r2SCAN predicts that SnRh2Sc (P4/mmm) has a density of states within about 0.4 eV of the Fermi energy of 0.548 states/eV per atom, a Hill-averaged shear modulus GH of 61.14 GPa, a Hill Young's modulus EH of 163.5 GPa, an elastic modulus C11 of 229.8 GPa, an elastic modulus C12 of 136.5 GPa and an elastic modulus C13 of 138.8 GPa.
r2SCAN+D3(BJ)-ATM predicts that 1T-vanadium diselenide has a density of states within about 0.4 eV of the Fermi energy of 0.580 states/eV per atom, an electron spin polarization in an energy window around EF of 78.14 % and a highest spin magnetic moment among all atomic sites of 1.301 μ_B.
PBEsol predicts that a neutral Pd vacancy in BaPdBiSb (P21/m) (32-atom cell) has a density of states within about 0.4 eV of the Fermi energy of 0.431 states/eV per atom.
MACE-MPA-0 (machine-learned potential) gives Sn2MoO6 (P4_2/mnm) an incompressibility of 185 GPa.
r2SCAN+SOC gives a (010) slab of Al2CuAg2 (Imm2) (film 3.8 angstroms in thickness) a vacuum work function of 4.1 eV.
PBEsol predicts that a neutral C vacancy (next to 3 Hf and 3 Zr) in Hf3ZrC2Sn2 (P3m1) (32-atom cell) has a density of states within about 0.4 eV of the Fermi energy of 0.430 states/eV per atom.
HSE06 predicts that neutral V(Si) (site 4 of 5) in Ge7Si5 (Pm) (in the germanium-rich limit, using a cell of 24 atoms) (remark: doubtful: it includes the strain energy of another functional's geometry) has a defect formation enthalpy ΔHf of 2.8 eV.
HISS predicts that V2ZnMg2O8 (C2/m) has an average volume per atom of 11 Å3/atom.
SevenNet-0 (machine-learned potential) predicts that neutral V(Sc) in In3Sc2YN6 (P4/mmm) (vs. pure elements, 48 atoms/cell) has a defect formation enthalpy ΔHf of 4.7 eV.
PBEsol predicts that neutral Sc(Ru) (site 2 of 3) in Ru5Sc6Ge (Immm) (vs. pure elements, 24 atoms/cell) has a defect formation enthalpy ΔHf of 1.4 eV.
r2SCAN predicts that I substituting for Te in Cu3NbS2Te2 (Cmm2) (1 in 8) has a substitution energy of 1.0 eV.
HSE06 predicts that a (10-10) slab of Cd2ZnBe3Se3Te3 (P31m) (film 6.1 angstroms in thickness) has an ionization potential of 6.1 eV.
rev-vdW-DF2 gives Mo2NbTaSe8 (Cm) an average volume per atom of 21 Å3/atom.
rVV10 predicts that Ag(Sn) in 4H-tin disulfide (substitution level 1/8) (remark: doubtful: the moment doesn't fit the electron count, so bands are partly filled on this k-mesh) has a M_tot per cell of 0.802 μ_B and a highest spin magnetic moment among all atomic sites of 0.122 μ_B.
DD-RSH-CAM gives neutral Se(Te) (site 1 of 3) in Cd6S2SeTe3 (P3m1) (36-atom simulation cell) a calculated largest gap near EF of 1.236 eV and a calculated energy of the lowest unoccupied state relative to the highest occupied state of 1.236 eV.
LDA gives Zn3LiRu2Zr6 (I4mm) (remark: doubtful: it includes the strain energy of another functional's geometry) an energy of mixing ΔE_mix (reference states: Zr3RuZn2 and Zr3RuLi2, both in space group P4/mmm) of -25.14 meV per atom.
PBEsol gives SnHgAg2S2Se2 (Fmm2) a Hill-averaged shear modulus GH of 14.24 GPa, a Hill Young's modulus EH of 39.45 GPa and a Hill-averaged Poisson ratio of 0.385.
MS1 predicts that a film with its surfaces parallel to the (110) planes of calcium stannate (slab thickness of about 12 Å, indexed in the ordered cell, Ca atoms nearest the surface replaced with Pb) has a calculated direct band gap of 2.595 eV.
HSE06 gives Bi(Te) in SbGaS2Te (Cc) (substitution level 1/6) (remark: doubtful: it includes the strain energy of another functional's geometry) a substitution energy of 1.0 eV.
r2SCAN predicts that Al3MnBa (Pm-3m) has a density of states within about 0.4 eV of the Fermi energy of 0.374 states/eV per atom.
TM gives Co5V2Ta (I4/mmm) a density of states within about 0.2 eV of the Fermi energy of 0.944 states/eV per atom.
HSE06 gives a (010) slab of VMnSb2O8 (Cmmm) (film 9.8 angstroms in thickness) (remark: doubtful: it includes the strain energy of another functional's geometry) a surface energy of 0.4 J m⁻².
PBEsol predicts that Cr substituting for Mn in MnPt4PdAs (P4/mmm) (1 in 4) has a density of states within about 0.4 eV of the Fermi energy of 0.481 states/eV per atom, an electron spin polarization in an energy window around EF of 51.43 %, a M_tot per cell of 16.52 μ_B and a highest spin magnetic moment among all atomic sites of 3.983 μ_B.
v2-sregTM gives Ag(Sn) in NiAs-type CuSn (substitution level 1/16) a density of states within about 0.4 eV of the Fermi energy of 0.318 states/eV per atom.
HISS gives neutral V(Al) (site 1 of 2) in Al3Sc4N7 (C2/m) (42-atom simulation cell) a calculated largest gap near EF of 1.547 eV, a calculated energy of the lowest unoccupied state relative to the highest occupied state of 0.000 eV and a highest spin magnetic moment among all atomic sites of 0.412 μ_B.
HSE06 predicts that Mn5NiS8 (I-4m2) has a highest spin magnetic moment among all atomic sites of 4.038 μ_B.
HSE06 gives neutral Se(i) in BiAcK2Se4 (P2/m) (vs. pure elements, 32 atoms/cell) (remark: doubtful: it includes the strain energy of another functional's geometry) a defect formation enthalpy ΔHf of 0.6 eV.
PET-OMat-S (machine-learned potential) gives Sc3P (Pnma) an average volume per atom of 21 Å3/atom.
HSE06 predicts that the (001) surface of MgCuP (P4/nmm) (18.3 Å film) has a CBM depth below vacuum of 2.4 eV.
PBEsol predicts that a (100) slab of BiSO (I4/mmm) (film 3.9 angstroms in thickness) has a CBM depth below vacuum of 3.6 eV.
DD-PBE0 predicts that neutral S(Te) (next to 6 Bi) in Ge2Bi2S2Te3 (R3m) (36-atom simulation cell) has a calculated largest gap near EF of 0.419 eV and a calculated energy of the lowest unoccupied state relative to the highest occupied state of 0.419 eV.
HSE06 predicts that NiTi3 (Cmcm) has a density of states within about 0.2 eV of the Fermi energy of 0.507 states/eV per atom.